First-principles data

Calculations on Ba3Sr4Gd3Y3PtTe12 (R3) with r2SCAN meta-GGA (remark: the magnetic order is undecided) yield a maximum local magnetic moment of 7.09 μ_B, a saturation magnetisation μ_0M_s of 0.09 T and an energy by which FM order is favored over the best competing order of -15 meV per magnetic atom.